[HSE06 hybrid DFT] tetragonal cesium gold cadmium iodide Cs2AuCdI (P4/nmm), at 8 GPa: lowest optical phonon frequency at Γ (imaginary shown as negative) = 19.47 cm⁻¹
[DFT (PBEsol)] tetragonal Ba2SrAu intermetallic (P4/mmm): lowest optical phonon frequency at Γ (imaginary shown as negative) = 42.85 cm⁻¹, basal-plane resistivity due to electron-phonon scattering at 300 K = 39.90 μΩ cm, phonon resistivity ρph parallel to c at T = 300 K = 47.47 μΩ cm, λ = 0.247, electron MFP at 300 K = 6.199 nm
[r2SCAN meta-GGA] tetragonal lithium copper scandium telluride LiCuSc2Te4 (I-42m): lowest optical phonon frequency at Γ (imaginary shown as negative) = 45.03 cm⁻¹
[r2SCAN+D3(BJ)] orthorhombic LaAt3 (Cmcm): lowest optical phonon frequency at Γ (imaginary shown as negative) = 34.29 cm⁻¹